{"formula": "Fe₂B₃", "sg": "P6₃/mmc", "xc": "DFT (r2SCAN)", "principal component of the electric field gradient at the iron site [×10²¹ V/m²]": -1.33, "quadrupole asymmetry parameter for iron": 0.42}
{"formula": "YAl₄Sn", "sg": "F4̄3m", "xc": "DFT (r2SCAN)", "average volume per atom [Å3/atom]": 19.9}
{"formula": "IrPSe", "sg": "Pca2₁", "xc": "hybrid DFT (HSE06)", "theoretical E_g (direct) [eV]": 2.85, "theoretical E_g (with SOC) [eV]": 2.04, "theoretical minimum vertical band gap in the presence of SOC [eV]": 2.72}
{"formula": "CeRuGeH2", "sg": "Cmcm", "xc": "DFT (r2SCAN)", "μ_0M_s [T]": 0.15, "P(E_F) [%]": 53}